DFT results

* a-SiO2 with a surface OH coverage of 4.1 per nm², reaction O-H* + MoCp2H2 → O-MoH(C5H5)2* + H2 (MoCp2H2 = bis(cyclopentadienyl)dihydridomolybdenum), 1.45 nm² supercell, gas pressure 10 Pa: transition-state theory on ωB97M-V//r2SCAN+rVV10 (remark: r2SCAN+rVV10 missed its lab check on sticking probabilities; a higher saddle may lie on the way; one patch of a glass that a learned potential made; the adsorbed and transition states count from slightly different forms of the surface; the reference surface relaxed to a lower form; the slab has a lower form; the surface rearranged as it relaxed) Ea(from adsorbed state, 250 °C) in the Arrhenius rate law 1.45 eV, log k (base 10, k in s⁻¹) for the surface reaction from the adsorbed state at 250 °C -1.0